Compound  Symmetry  System  Functional  Remark  Result
SiClF$_3$* ⟶ SiF$_3$* + Cl* on the Si-terminated ZrSi$_2$(021) surface (c < a < b)  -  -  harmonic transition-state theory on RPBE//rev-vdW-DF2  DFT didn't follow the whole path; the reactant is unbound in this method, so this means little  log10 of the forward rate coefficient in s⁻¹ at 200 °C -0.2; log10 of the forward rate coefficient in s⁻¹ at 300 °C 1.9; log10 of the forward rate coefficient in s⁻¹ at 400 °C 3.3
zinc-blende InP  F-43m  Ga on P's site, charge +3, spin 1/2, about Cs symmetry, nucleus: In with 4 P at 2.54 to 2.58 Å, 6.51 Å from the atom with the most spin, mean of 2 alike  PBEsol on HSE06 geometries  this charge is never the stable one; the isotropic part lacks core polarization  ¹¹⁵In isotropic hyperfine constant 19.6 MHz; axial hyperfine parameter b for indium-115 (with A∥ = a + 2b) 4.43 MHz
ZrSSe-on-HfSe$_2$ bilayer, AbC BcA stacked, with the ZrSSe layer ordered Se-Zr-S upward  -  bottom-up stacking notation, uppercase anions, strained into a commensurate 1×1 cell  HSE06-D3(BJ) on r²SCAN+rVV10 geometries  not checked against measurements; sensitive to the layer spacing, which this method didn't relax  ΔE relative to AbC AbC stacking 41.90 meV per unit cell
the reaction CH3OH* → CH2OH* + H* on Ir(111) precovered with 1.9 hfac per nm²  -  1.61 nm² cell, hfac: hexafluoroacetylacetonate  optB88-vdW//rev-vdW-DF2  the same calculation in rev-vdW-DF2 missed its lab check on clean surfaces' barriers; any barrier to entering the layer is left out  E$_{TS}$ relative to the gas-phase reactant 0.03 eV
a single Fe adatom on bare GaN(10-10)  -  -  rev-vdW-DF2  the same calculation in r2SCAN+rVV10 missed its lab check on metal adatoms; the adatom is metastable, as it's lower once it enters or rearranges the surface  ΔE$_{ads}$ from the free atom (negative = exothermic) -2.643 eV
normal Ge-Ge bond close to the Ge(001)/GeO$_2$ interface in model 2  -  0.0 Å into the Ge from interface 1, total charge 0, reaction: Ge-Ge + HF → Ge-F + H-Ge  HISS  one path at one site in one model; may include a change elsewhere in the stack; the products have a lower arrangement; not checked against measurements  final-state energy, E$_{FS}$, with the bare neutral site and HF in the gas phase as the energy zero 0.64 eV
Ta(110) clean surface  -  reaction Mo(CO)6 → Mo(CO)5* + CO* (dissociative adsorption), 1.23 nm² simulation cell  rev-vdW-DF2//r²SCAN+rVV10  r2SCAN+rVV10 missed its lab check on barriers; a higher saddle may lie on the way; the saddle covers only a later part of the step; the saddle may be that of another motion  forward reaction barrier from the adsorbed state 1.79 eV; ΔE‡ measured from the infinitely separated reactants -6.89 eV
α-cristobalite SiO$_2$(101) with a single-silanol surface concentration of 4.9 × 10¹⁴ cm⁻²  -  reaction B-O-H* + Ti(OMe)4 → B-O-Ti(OMe)3* + MeOH (next cycle's ligand exchange; following O-H* + BCl3 → O-BCl2* + HCl and then O-BCl2* + H2O → O-BCl(OH)* + HCl and then O-BCl(OH)* + H2O → O-B(OH)2* + HCl; the grafted B is bonded to one O of the surface), computational cell spanning 1.63 nm^2  r²SCAN+rVV10  -  TS bond length of the new H-O bond 1.22 angstrom; TS bond length of the new Ti-O bond 2.23 angstrom; saddle-point distance R(O···H) of the bond broken in the reaction 1.19 angstrom; saddle-point distance R(Ti···O) of the bond broken in the reaction 2.02 angstrom; saddle-point imaginary-mode frequency (lower bound) 668 cm-1
ordered Ge$_{0.25}$Si$_{0.75}$  P$\bar{4}$m2  Zn dopant on a Ge site (Zn$_{Ge}$), ordered alloy  DD-RSH-CAM  may be too deep; a charge may not be stable; this method missed its lab check  E$_{CBM}$ - E(2-/-) 0.22 eV
elementary step *Al(N(CH$_3$)$_2$)Cl → *Al(N(CH$_3$)$_2$) + *Cl on the Al termination of Ni$_2$Al$_3$(10$\bar{1}$1)  -  -  harmonic transition-state theory on r²SCAN+rVV10//rev-vdW-DF2  the same calculation in rev-vdW-DF2 missed its lab check on barriers  log10 of the forward rate coefficient in s⁻¹ at 200 °C 6.7; log10 of the forward rate coefficient in s⁻¹ at 300 °C 7.7; log10 of the forward rate coefficient in s⁻¹ at 400 °C 8.4; common logarithm of the rate constant of the back reaction in s⁻¹ per site, at 300 °C and unit coverages 8.0
rhodium metal  Fm$\bar{3}$m  decohesion at a (111) layer of interstitial hydrogen atoms, H coverage of the plane 31.98 atoms nm⁻² or 2 per primitive 1×1 cell, no net cell charge, cleavage through a 2.19 Å interlayer gap  PBEsol on rescaled r²SCAN geometries  not checked against measurements; the guests' form in the crystal is probably only metastable  change in work of separation per H solute atom vs. the undoped crystal, without surface relaxation -0.36 eV; peak cohesive stress in unrelaxed cleavage, approximated by the stress at r2SCAN's peak-stress opening 25.8 GPa; relative change in cohesive strength vs. the pure crystal (estimated at the r2SCAN peak-stress separation) -31.6 %
the reaction CH3CO* → CH3C* + O* on Al-terminated NiAl(100)  -  -  RPBE//rev-vdW-DF2  not checked against measurements  ΔE$_{rxn}$ (species adsorbed separately) -0.86 eV
AlSb(110) clean surface  -  reaction Ga(CH3)3(g) → Ga(CH3)2* + CH3* (dissociative adsorption; Ga(CH3)2 goes to the Sb atom and CH3 to the Al atom) at two bonded surface atoms (bare Al and bare Sb), 1.61 nm² simulation cell  r²SCAN+rVV10  -  bond distance of the new Ga-Sb bond in the product state 2.62 angstrom; bond distance of the new C-Al bond in the product state 1.96 angstrom
cubic zinc sulphide  -  Cl dopant on a S site (Cl$_{S}$)  DFT-HSE06  this method missed its lab check  most positive stable charge state 1 e; lowest stable charge state q 0.00 e
aluminum-doped ZnSe (F-43m) with a dopant concentration of 6.9×10²⁰ atoms/cm³ (3.12% of the zinc replaced)  -  periodic dopants in the neutral charge state, lattice vectors of the r2SCAN-relaxed undoped host, spin-orbit effects omitted  DFT-r2SCAN  the same calculation in HSE06 missed its lab check; the sampled k-points may miss some valleys  absorption-edge blueshift for the pristine host with as many added electrons and a uniform compensating background 1.274 eV; Drude effective mass of the pure host with as many conduction electrons on a homogeneous positive background 0.390 m_e; unscreened plasma energy E$_p$ of the undoped host with an equal conduction-electron density on a uniform positive background 1.56 eV
F on O's site in amorphous In-Ga oxide (In:Ga = 1:5)  -  at an O site originally bonded to Ga at 1.91 Å, Ga at 2.06 Å, Ga at 2.07 Å, In at 2.33 Å  DFT-r2SCAN  a learned potential made the glass; not checked against measurements; one site in one model  Fermi level, counted upwards from the conduction band minimum, at which the ion takes two electrons and parts into a neutral O vacancy and a distant ion (charge +1) 0.76 eV
gas-phase dissociative ionization e⁻ + WCl5(OSiMe3) → WCl4(OSiMe3) + Cl⁺ + 2 e⁻  -  -  r²SCAN-D4//ωB97X-D3(BJ)  not checked against measurements  thermochemical threshold E$_{th}$(0 K) 15.60 eV
W(110)-(2×1)-O with O in threefold hollows at half-monolayer coverage  -  band of the Si-O stretch of O bonded to Si and three W (mixed with the symmetric W-O stretch of O bonded to Si and three W; one mode per cell) at the reacting site after the step SiMe3(NMe2) → SiMe3* + NMe2*, slab model with a cell area of 1.1 nm²  DFT-PBEsol  the product may have lower forms  average interatomic distance in the bonds that stretch 1.741 angstrom
gaseous TiCl3(hmds)  -  name: (bis(trimethylsilyl)amido)trichlorotitanium  ωB97M-V//ωB97X-D3(BJ)  -  nitrogen 2p content of the orbital vacated by vertical electron removal 50 %; carbon 2p content of the orbital vacated by vertical electron removal 24 %; chlorine 3p content of the orbital vacated by vertical electron removal 10 %; titanium 3d content of the orbital vacated by vertical electron removal 7 %; root-mean-square radius of the orbital emptied on vertical ionisation 2.2 angstrom
fluorinated monoclinic HfO$_2$($\bar{1}$11) at a coverage of 18.3 F nm⁻²  -  one impact of a neutral 50 eV Ar atom, 75° off-normal incidence, trajectory 0.66 Å from F sitting 1.8 Å above the top and 1.29 Å from F sitting 1.0 Å above the top, 0 K substrate, depths referenced to the uppermost host atom, positive downward, negative above it  r²SCAN molecular dynamics  one trajectory, not a mean  projectile–nearest-atom separation at 0.8 fs 3.25 angstrom; projectile–nearest-atom separation at 5 fs 2.86 angstrom; projectile–nearest-atom separation at 9.2 fs 2.58 angstrom; projectile–nearest-atom separation at 13.4 fs 2.46 angstrom; projectile–nearest-atom separation at 17.6 fs 2.51 angstrom; projectile–nearest-atom separation at 21.8 fs 2.73 angstrom
gaseous BiI  -  name: bismuth monoiodide  binary-encounter-Bethe (BEB) theory on Hartree-Fock orbitals with an ωB97M-V threshold  this method missed its lab check  maximum total ionisation cross section by electron impact 11.1 Å²
reaction Ru(dmbd)(CO)3* → Ru(dmbd)(CO)2* + CO* on Ru(10-15) precovered with 5.9 CO per nm²  -  1.69 nm² cell, dmbd: 2,3-dimethylbutadiene  optB88-vdW//rev-vdW-DF2  the same calculation in rev-vdW-DF2 missed its lab check on clean surfaces' barriers; any barrier to entering the layer is left out; no saddle, and the path may rise further  apparent barrier along the proposed path, referenced to the gas-phase reactant -4.01 eV
aqueous Ga-O scission with H$_3$PO$_4$ as the etching species (Ga(OH)$_2$(H$_2$O)-OGa(OH)$_2$(H$_2$O) cluster for Ga$_2$O$_3$)  -  pathway with the entering group first bound to the metal, at 1 M etchant with 3 more explicit waters  PBE0-D3(BJ)/SMD//B3LYP-D4  this method missed its lab check; the metal has fewer neighbors than in many solids, so may react far more easily than its film; the metal may hold too few waters; ωB97M-V's barriers on metals are below measured ones; forms with a further bridge, which can be much lower, were left out  log₁₀(k$_{TST}$/s⁻¹) per bond (25 °C, [etchant] = 1 M) 8.3
Re on Mo's site beside O on Se's site in free-standing monolayer 2H-MoSe$_2$  -  -  rev-vdW-DF2  -  favoured charge state q for E$_F$ in the middle of the gap 1 e
w-aluminum nitride  -  Zr dopant on an Al site next to an O dopant on a N site (Zr$_{Al}$–O$_{N}$), charge 0, spin 1, about Cs symmetry, nucleus: Zr with 4 N at 2.10 to 2.69 Å and 1 O at 2.21 Å, part of the defect and with the most spin  PBEsol on HSE06 geometries  hardly checked against measurements for such a metal; the ground state is unsure; the orbital term is left out, and may be large; the isotropic part lacks core polarization  ⁹¹Zr anisotropic hyperfine coupling constant b (A∥ = a + 2b) -7.61 MHz
CO on Si(111) terminated by one F atom per surface Si atom  -  adsorbed as the whole molecule, 0.87 per square nanometre  r²SCAN+rVV10  an idealized termination  closest nonbonded contact between adsorbate C and surface F 3.13 angstrom; largest change in C-O bond length on adsorption 0.000 angstrom
Mg_2 on clean GaAs(110)  -  most stable cluster geometry obtained, surface reaction not included  rev-vdW-DF2  the same calculation in r2SCAN+rVV10 missed its lab check  energy gain per atom on clustering of isolated adatoms (positive if clustering is favorable) -0.16 eV; detachment energy of one atom to an isolated adatom -0.32 eV; energy per atom relative to the bulk metal 0.24 eV; E$_b$/n relative to isolated gas-phase atoms (positive = bound) 1.13 eV
indium zinc oxide (amorphous, 1 In per 2 Zn)  -  O atom (bonded to 1 In and 3 Zn at 1.99 to 2.30 Å), defect-free, melt-quenched sample 6  r²SCAN with semicore states  such values missed their lab check; a learned potential made the glass  nuclear quadrupole coupling constant C_Q of ¹⁷O -2.15 MHz
rutile germania  -  germanium monovacancy (V_Ge), charge state -4  PBEsol (partly with r²SCAN force constants) + T-matrix  not checked against measurements; the defect's scattering is probably a little low; a charged defect's resonance can depend on the cell's size; the change in the bonds probably reaches beyond the atoms calculated; a lower structure may have been missed; this charge state may not be the stable one  first (lowest) phonon-scattering resonance frequency, from phase shifts, whether sharp or broad 4.1 THz
gaseous SiCl3Br  -  name: bromotrichlorosilane  binary-encounter-Bethe (BEB) theory on G0W0 levels//ωB97X-D3(BJ)  not checked against measurements  total electron-impact ionization cross section at 100 eV 15.6 Å²; total electron-impact ionization cross section at 200 eV 11.9 Å²; total electron-impact ionization cross section at 500 eV 6.74 Å²; total electron-impact ionization cross section at 1000 eV 4.02 Å²
amorphous In-Ga-Zn oxide (In:Ga:Zn = 3:1:1)  -  O atom (of those within 4 Å) whose 1s level changes most at an O vacancy holding one H (charge -1; with two electrons trapped on metals)  HSE06 on r²SCAN geometries  such values missed their lab check; a learned potential made the glass; most sites may ionize in a larger cell; some sites aren't minima in HSE06; some sites include a lasting rearrangement of the glass; most sites are probably less stable than at charge +1  mean absolute nuclear quadrupole coupling constant C_Q of oxygen-17 across 30 sites 3.80 MHz; ¹⁷O C_Q magnitude (min of 30 sites) 1.35 MHz; upper end of the range of ¹⁷O C_Q magnitudes across 30 sites 5.75 MHz; standard deviation (1σ) of the magnitude of the ¹⁷O quadrupolar coupling constant C_Q over 30 sites 1.31 MHz; average absolute ¹⁷O quadrupole coupling constant C_Q for the 3 sites where O is bonded to 2 In and 1 Ga 4.12 MHz; average absolute ¹⁷O quadrupole coupling constant C_Q for the 3 sites where O is bonded to 2 In and 1 Zn 5.46 MHz
solid Fe(C6H8P)(C5H5) (C6H8P has SMILES PCc1cc[cH-]c1)  -  P21/c molecular crystal with 4 formula units in the primitive unit cell  rev-vdW-DF2  this method missed its lab check on differences between like compounds; melting and decomposition are ignored; this method overstates metal-organics' vapor pressures, on average over tenfold; this functional's sublimation energies depend on the pseudopotentials  common logarithm of the equilibrium vapor pressure in Pa at 25 °C -0.6; common logarithm of the equilibrium vapor pressure in Pa at 75 °C 1.7; common logarithm of the equilibrium vapor pressure in Pa at 125 °C 3.5; T$_{sub}$(P$_{vap}$ = 1 Torr) 358 K